Calculated properties

PET-OMAD-S (machine-learned potential) run on MgIr2O4 (space group Fd-3m), +2% biaxial strain in the (001) plane finished: lowest ω_opt(Γ) (< 0 if imaginary) = 120.3 cm⁻¹
r²SCAN run on PbMg2SeTe2 (space group Cm, No. 8) finished: lowest ω_opt(Γ) (< 0 if imaginary) = 13.94 cm⁻¹, mean high-frequency relative permittivity = 6.308, static refractive index n(0) averaged over directions = 2.512